Computed values

formula; symmetry; method; V/N [A^3/atom]
Zn2SSe; R3m, rhombohedral; optB86b-vdW+U; 20.5